DFT results

Q: What does DFT-PBE give for Cr3Fe3C (Fd-3m)?
A: The volume is 10.3 Å³ per atom.

Task: estimate the DFT-PBE result for Mn6CuZnN2 (P4/mmm).
Answer: net magnetic moment 0.90 μB per atom